DFT results

Crystal & Symmetry & Functional & Remark & Result & measured \\
\hline
In1 Ni1 Se2 & Cc & r2SCAN & - & bulk modulus 58 GPa & - \\
Al1 Pd1 Y1 & Pnma & r2SCAN & - & states at the Fermi level 0.44 per eV per atom & - \\
Au1 Cu6 Ni2 & R$\bar{3}$m & r2SCAN & - & states at the Fermi level 0.41 per eV per atom & - \\
C12H7Cl4NO2S & P-1 & r²SCAN + SOC & - & valence spin splitting 0.00 meV; valence spin splitting coefficient α 0.00 eV Å; conduction spin splitting 0.00 meV; conduction spin splitting coefficient α 0.00 eV Å & - \\
Sr2MnAlO6 & Fm-3m & r²SCAN+U & metallic, and in good metals electrons carry most of the heat & bulk over shear modulus 1.62; longitudinal sound speed 7.84 km/s; transverse sound speed 4.56 km/s; mean sound speed 5.06 km/s; Debye temperature 678 K; minimum lattice thermal conductivity 1.9 W/(m K) & - \\
Ca2 Fe1 Np1 O6 & P$\bar{1}$ & r²SCAN+U & - & formation energy -2.98 eV per atom & - \\
In1 Sc2 Zn1 & P4/mmm & r2SCAN & - & permittivity at 633 nm (ε1) -0.04; permittivity at 633 nm (ε2) 21 & - \\
Ba1 Eu1 Li1 O3 & Cmcm & r2SCAN & - & net magnetic moment 1.00 μB per atom & - \\
LaSbOSe2 & P4/nmm & r²SCAN+rVV10 & - & interband ε2 (0.5 eV) 24; interband ε2 (0.75 eV) 25; interband ε2 (1 eV) 39; interband ε2 (1.25 eV) 40; interband ε2 (1.5 eV) 12; interband ε2 (2 eV) 10 & - \\
Ge1 Ni2 Pt6 & C2/m & r2SCAN & - & field gradient Vzz (Ni) 1.36 ×10²¹ V/m²; field gradient's asymmetry (Ni) 0.65; quadrupole coupling size (Ni) 5.33 MHz; highest NQR line (Ni) 2.85 MHz; field gradient Vzz (Ge) 8.20 ×10²¹ V/m²; field gradient's asymmetry (Ge) 0.79 & - \\
Ca1 O6 Ta1 W1 & P4$_2$nm & r²SCAN + SOC & - & spin magnetisation 0.10 T & - \\
ZrAgB & P-3m1 & r2SCAN & - & mean Bader charge (Zr) 1.39 e; mean Bader charge (Ag) -0.46 e; mean Bader charge (B) -0.93 e & - \\
Se & P2$_1$2$_1$2$_1$ & r²SCAN+rVV10 & - & electrons per atom (filled shells, Se 4p) 4.1; band centre from the valence band top (filled shells, Se 4p) -3.02 eV & - \\
HfNi4Ir & F-43m & r2SCAN & - & sizes of spin moments (with spin-orbit coupling, Ni) 0.39 μB; sizes of spin moments (with spin-orbit coupling, Ir) 0.26 μB; net spin moment (with spin-orbit coupling) 1.43 μB per formula unit & - \\
Ag1 In1 S2 & R$\bar{3}$m & r2SCAN & - & shear modulus 20.9 GPa; Young's modulus 57.5 GPa; Poisson ratio 0.37; density 5.97 g/cm³; hydrostatic bulk modulus 76.0 GPa; universal anisotropy index 2.2 & Ag1 In1 S2 (chalcopyrite, I-42d): density = 5 g/cm³ (X-ray), bulk modulus = 54.1 GPa \\
Pt12 V1 Y3 & P4/mmm & r2SCAN & - & states at the Fermi level per eV per atom of its element (Y 4d) 0.16; states at the Fermi level per eV per atom of its element (V 3d) 1.52; states at the Fermi level per eV per atom of its element (Pt 5d) 0.66 & - \\
Ba1 Ce1 Cl6 Na1 & P$\bar{3}$1c & r²SCAN+U & - & volume 32.7 Å³ per atom & - \\
La2Y3Co & P-1 & r2SCAN & - & field gradient Vzz (Co) -4.29 ×10²¹ V/m²; field gradient's asymmetry (Co) 0.84; quadrupole coupling size (Co) 43.6 MHz; highest NQR line (Co) 8.63 MHz & - \\
Br6 Np1 Sn1 Tl1 & P$\bar{3}$1c & r²SCAN+rVV10 shifted to the HSE06 gap & - & refractive index at long wavelengths 1.96; electronic permittivity 3.84; refractive index at 589 nm 2.02; birefringence at long wavelengths 0.021; birefringence at 589 nm 0.021; Abbe number 22 & - \\
K1 Li1 S1 & P6$_3$/mmc & r2SCAN & - & gap slope with pressure 147 meV/GPa; computed gap slope with log volume -4.23 eV; computed least direct gap slope with log volume -4.23 eV; hydrostatic bulk modulus 28.8 GPa & - \\
Mo5 W1 & C2/m & r2SCAN & - & interband ε2 (0.5 eV) 17; interband ε2 (0.75 eV) 20; interband ε2 (1 eV) 20; interband ε2 (1.25 eV) 18; interband ε2 (1.5 eV) 21; interband ε2 (2 eV) 30 & - \\
C18H20CuN4O6 & P-1 & r²SCAN+rVV10 & - & energy above hull 265 meV/atom; cohesive energy 4.83 eV/atom; density 1.65 g/cm³ & - \\
α-LiFe$_5$O$_8$ & - & r²SCAN+U & - & other spins edge below the valence band top 0.35 eV; other spins edge above the conduction band bottom 0.52 eV & - \\
Al1 Fe6 V1 & P4/mmm & r2SCAN & - & nearest neighbours (Fe–Fe) 2.49 Å; nearest neighbours (V–Fe) 2.49 Å; nearest neighbours (Fe–Al) 2.52 Å & - \\